hafnon (hafnium silicate), hafnium–oxygen divacancy (V_Hf–V_O), charge -2, atom: O with 1 Si at 1.58 Å and 1 Hf at 2.06 Å, 2.2 Å from the defect | DFT (r2SCAN) | ground-state Bader charge of O: -1.45 e | O Bader charge variation ΔQ with respect to the perfect lattice: 0.03 e
gaseous MoBr(CO)⁻, anion of: bromo(carbonyl)molybdenum | ωB97M-V//ωB97X-D3(BJ) | multiplicity of the most stable spin state: 5
Si(CH3)3(OCH3)···Si(O)(OSiH3)3 reactant complex on the gas-phase pathway to Si(CH3)3(OCH2) + Si(OH)(OSiH3)3, doublet; second reactant: a molecular model of a non-bridging oxygen, which is an Si-O radical; surface modeled: silica | PW6B95-D3(BJ)//ωB97X-D3(BJ) (remark: not checked against measurements) | 298 K enthalpy referenced to the isolated reactants: -45.4 kJ/mol
MgCl2(10-14), ligand transfer Cl* + H(Me2amd) → Me2amd* + HCl (Me2amd = N,N'-dimethylacetamidinate), which hands Me2amd to a top Mg atom (originally bonded to 5 Cl), 1.56 nm² cell | r2SCAN+rVV10 (remark: the product has a lower form) | length of the N–Mg bond formed in the reaction, in the product geometry: 2.04 Å
amorphous In-Ga-Zn-O (In:Ga:Zn = 4:2:3), O atom (bonded to 3 In and 1 Ga; 2.93 Å from the defect) at an O vacancy holding one H (charge +1; as H on metal; the missing O was bonded to 2 In and 1 Ga; nearest metals Ga at 1.6 Å, In at 2.1 Å, In at 2.9 Å, In at 3.1 Å and Ga at 3.2 Å) | DFT (r2SCAN) (remark: such values missed their lab check; a learned potential made the glass) | ¹⁷O quadrupolar coupling constant C_Q: -2.85 MHz | η_Q: 0.61
aqueous reaction H2O + H12Si6 (SMILES [SiH2]1[SiH2][SiH2][SiH2][SiH2][SiH2]1) → SiH2(OH)(SiH2SiH2SiH2SiH2SiH3), in pure water, 1 M undissociated molecules, continuum solvation only | DLPNO-CCSD(T)/CBS//B3LYP-D4 plus ωB97M-V/SMD solvation (remark: checked against only a few measurements) | free energy of reaction ΔG_r (T = 25 °C): -31.7 kJ/mol
HfO2 (amorphous) on MoS2 (monolayer), O atom (bonded to 1 H at 0.96 Å and 3 Hf at 2.17 to 2.61 Å; 1.3 Å into the amorphous HfO2 from the interface) in a stack | HSE06 ΔSCF on HSE06+D3(BJ) geometries (remark: atoms' shifts narrowly missed their lab check; one small model of the interface) | O 1s core-electron binding energy shift (ΔCEBE), with the a-HfO2 interior average set to zero: 1.22 eV
OH-terminated amorphous SiO2 (4.1 OH nm⁻²), etch step (*O)SiF3 + COF2(g) → *OCOF + SiF4(g) (COF2 breaking the last Si-O back bond; once the site has reacted with 2 HF), at the Si atom initially coordinated to three F at 1.56, 1.57 and 1.57 Å and one O at 1.60 Å, breaking the 1.60 Å bond, 1.45 nm² supercell | r2SCAN+rVV10 (remark: not checked against measurements; one patch of a glass that a learned potential made; one site of one small amorphous model; the surface is metastable, as it has a lower form) | energy change on adsorption of the intact reactant (negative if bound): -0.49 eV | relative energy of the separated products (separated reactants = 0): -0.17 eV | reaction energy ΔE at the most favourable site found (isolated reactants to isolated products): -0.48 eV | adsorbed product complex energy with respect to the isolated reactants: -0.51 eV